Computed values

At the r²SCAN+rVV10 level, the band of the O-H stretch of hydrogen-bonded OH bonded to two Al and Ru (one mode per cell) at the reacting site after the step Ru(dmbd)(CO)3 → Ru(dmbd)(CO)2* + CO (dmbd = 2,3-dimethylbutadiene) on hydroxylated α-Al2O3(0001) surface with 15.3 bridging OH groups per nm² (1.4 nm² per periodic cell) (remark: such values missed their lab check in r2SCAN+rVV10; the product may have lower forms) shows a harmonic wavenumber of 3452 cm-1 and a harmonic wavenumber with D in place of H of 2513 cm-1.
At the r²SCAN+rVV10 with HSE06 band edges level, interstitial Cu in Al4Sb3As (P-43m) (an ordered alloy, in the growth that favours it most, with chemical potentials relative to the elements of -0.11 eV for Cu) (remark: a lower state may be missing; the defect may not keep this charge in a larger cell; not checked against measurements) shows a formation energy with Fermi level at valence band top (charge +2) of 1.38 eV.
At the harmonic transition-state theory on RPBE//rev-vdW-DF2 level, the surface reaction Ni(CH2CHCH2)2(ads) → Ni(CH2CHCH2)(CH2CHCH)(ads) + H(ads) on Al/Ni-terminated NiAl(110) initially covered with CH3 at 6.4 per nm² (slab cell with a surface area of 0.94 nm²) (remark: the barrier may be far too high, as the path may not begin at the reactant's lowest pose; may be too fast, as any rise to the separated fragments isn't counted; the reactant is unbound in this method, so this means little) shows a log10 of the forward rate constant in s⁻¹ (200 °C) of -12.9, a log10 of the forward rate constant in s⁻¹ (300 °C) of -8.6 and a log10 of the forward rate constant in s⁻¹ (400 °C) of -5.6.
At the r²SCAN level, an O atom (bonded to 1 In, 1 Ga and 2 Zn; 3.86 Å from the defect) at interstitial H (charge +1; as a hydroxyl; nearest metals Ga at 2.5 Å, Ga at 2.5 Å, Zn at 2.9 Å, In at 3.0 Å and In at 4.0 Å) in amorphous In-Ga-Zn oxide (In:Ga:Zn = 1:2:1) (remark: such values missed their lab check; a learned potential made the glass; includes a lasting rearrangement of the glass; the sign means little, as η is near 1) shows a quadrupole coupling C_Q of ¹⁷O of -3.49 MHz and a field-gradient asymmetry η of 0.91.
According to HSE06, a V_Ge center in the near-interface region of SiO2-on-Si0.5Ge0.5(001) with Si0.5Ge0.5 strained in plane to Si (9.0 Å into Si0.5Ge0.5 from interface 2, local environment 2 Ge + 2 Si) (remark: one site in one model) has a net spin moment (charge state -2) of 0.00 μB and a shortest distance across the vacancy, Si-Ge (charge state -2) of 2.63 Å.
At the r²SCAN on HSE06 geometries level, Si on Hf's site next to Ti on Hf's site in monoclinic HfO2 (P21/c) (charge +1, spin 1/2, about C1 symmetry, nucleus: Hf with 7 O at 2.01 to 2.35 Å, 2.35 Å from the atom with the most spin) (remark: a lower, rearranged state exists; the isotropic part lacks core polarization) shows an isotropic ¹⁷⁷Hf hyperfine coupling a of -19.4 MHz and an axial ¹⁷⁷Hf hyperfine coupling b (A∥ = a + 2b) of -0.88 MHz.
At the PW6B95-D3(BJ)//ωB97X-D3(BJ) level, the gas-phase ligand exchange NbHCl4 + AlH3 → NbH2Cl3 + AlH2Cl (remark: not checked against measurements) shows a reaction enthalpy at 298 K of -28.5 kJ/mol.
At the r²SCAN level, substitutional O on the C site with added H near the SiO2/4H-SiC{0001} interface (at a depth of 4.2 Å in 4H-SiC, measured from interface 1 between its Si face (0001) and SiO2) (remark: one site in one model; not checked against measurements) shows a binding energy (positive if bound) relative to interstitial H 7.0 Å into the 4H-SiC (Fermi level at the VBM of 4H-SiC) of -0.34 eV, a binding energy (positive if bound) relative to interstitial H 7.0 Å into the 4H-SiC (Fermi level at mid-gap of 4H-SiC) of 2.26 eV and a binding energy (positive if bound) relative to interstitial H 7.0 Å into the 4H-SiC (Fermi level at the CBM of 4H-SiC) of 0.92 eV.
At the r²SCAN level, cubic SrTiO3 (Pm-3m) with a 2.08% Cl fraction on the O sublattice (1.0×10²¹ cm⁻³) (neutral dopants arranged periodically, fixed undoped r2SCAN cell, without spin-orbit interaction) (remark: not checked against measurements; forms that distort the whole host were lower) shows a dopant scattering potential for electrons (rms matrix element times cell volume, between states 0.80 Å⁻¹ apart and 0.09 eV from the band edge) of 10 eV Å³.
According to r²SCAN+rVV10, the etch step HF(g) → F (on 1 In) + H (on 1 P) (HF splitting its H-F bond, starting over In and P) on bare InP(110) (1.47 nm² cell) has a change in the cell's outward dipole (at the transition state, from the surface before the step) of -0.07 e Å and a change in the cell's outward dipole (with the products adsorbed, from the surface before the step) of -0.15 e Å.
At the PBE0-D3(BJ)/SMD//B3LYP-D4 level, the breaking of the silicon–silicon bond in Si(OH)3-Si(OH)3 (a molecular model of silicon) by the OH⁻ ion in water (explicit solvation by 3 further H2O, 1 mol dm⁻³ etchant, by an associative mechanism) (remark: this method missed its lab check) shows a Gibbs energy of the reactant complex relative to the separated reactants (25 °C) of -22.6 kJ/mol, a Gibbs energy of the first transition state relative to the separated reactants (Si-O forms, 25 °C) of 17.6 kJ/mol, a Gibbs energy of the first intermediate relative to the separated reactants (adduct, 25 °C) of 4.7 kJ/mol, a Gibbs energy of the second transition state relative to the separated reactants (Si-Si breaks, 25 °C) of 39.9 kJ/mol, a Gibbs energy of the second intermediate relative to the separated reactants (with the bond broken and a new group on the center, 25 °C) of 0.3 kJ/mol and a Gibbs energy of the third transition state relative to the separated reactants (2 H transfers, 25 °C) of 3.3 kJ/mol.
At the PBEsol level, the band of the antisymmetric deformation of CH3 bonded to three Mo (the higher in wavenumber of 2 such; one mode per cell) at the reacting site after the step OMe* → O* + CH3* (earlier: OMe is adsorbed alone) on bare (110)-oriented Mo (1.1 nm² per periodic cell) (remark: such values missed their lab check in r2SCAN+rVV10; the product may have lower forms) shows a harmonic wavenumber of 1328 cm-1.